Calculated properties

- CuCaSb [P6₃/mmc]: r2SCAN computed band gap Eg 0.00 eV
- Ir₇Ru [Fm3̄m], Cu in dilute solid solution: r2SCAN ΔH_sol(Cu) 0.13 eV, solution enthalpy ΔH_sol of Cu at the solid solubility limit 0.13 eV, Cu-induced volume change per dopant atom -1.1 Å³, solution enthalpy difference (at saturation minus from the element) 0.00 eV
- Zr4GaN2 [P63/mmc], (10-11) surface: PBEsol E_surf 1.89 J m⁻²
- MoW₁₁Zn₁₂O₄₈ [C2]: r²SCANh net magnetization 0.00 Bohr magnetons per atom
- Ge₄Se₃S [Pmn2₁]: r²SCAN+rVV10 E_f -0.18 eV per atom
- SnPt₈ [I4/mmm]: r2SCAN net magnetization 0.00 Bohr magnetons per atom
- IrZrSi [Pnma]: r²SCAN+rVV10 net magnetization 0.00 Bohr magnetons per atom
- ZnBi₄O₉(0 1 0) [P2/c]: r2SCAN IP 7.48 eV
- Sn₄As₃ [R3̄m]: r2SCAN modulus of rigidity (G) 34 GPa, E-modulus 83 GPa
- PbMoTi₂(1 1 1) [Fm3̄m]: r2SCAN work function 4.11 eV
- Ag₂La [Imma]: r2SCAN net magnetization 0.00 Bohr magnetons per atom
- PbPdLa [P6̄2m], neutral Pd monovacancy: r2SCAN net moment change per monovacancy (ΔM_vac) 0.00 Bohr magnetons
- Ru₂BaGe₂ [I4/mmm]: r2SCAN ρ_calc 7.56 g/cm^3, E_hull (compound itself excluded from the hull) 26 meV/atom, cohesive energy Ec 4.99 eV per atom, total DOS at the Fermi energy 0.37 per eV per atom
- Al₂PdOs(1 0 2) [P4/mmm]: r2SCAN work function 4.90 eV
- Ni₁₇Ca₅Ge₈ [Amm2]: r2SCAN degree of current spin polarization (negative when minority-spin dominated) 0.00 %, smallest principal plasma frequency 1.50 eV, largest plasma energy ħω_p along any direction 3.23 eV, bulk resistivity times mean free path, ρ0λ 22.5 10⁻¹⁶ Ω m², (ρλ)_min (best transport axis) 12.9 10⁻¹⁶ Ω m², worst-axis ρλ product 52.6 10⁻¹⁶ Ω m²
- In₈RuP₇F₄₈ [P1̄]: r2SCAN V/N 15.0 Å^3/atom